DFT results

DFT-HSE06 gives a (100) slab of Hf₂Se₃ (P2₁/m) (film 12.7 angstroms in thickness) (remark: doubtful: it includes the strain energy of another functional's geometry) a γ_surf of 0.63 J/m2.
DFT-HSE06 gives Cl substituting for Se (site 2 of 2) in Pb8S3Se4Te (P4/mmm) (1 in 8) (remark: doubtful: it includes the strain energy of another functional's geometry) an energy of substitution of 0.14 eV.
r²SCAN+D3(BJ) gives a (001) slab of HfS₂ (Fd-3m) (film 10.2 angstroms in thickness) an electron affinity (EA) of 5.05 eV.
DFT-PBEsol gives neutral Bᵢ in ScCu₂Zn₁₀ (P-1) (relative to the pure elements, supercell of 26 atoms) a defect formation enthalpy ΔH_f of 1.53 eV.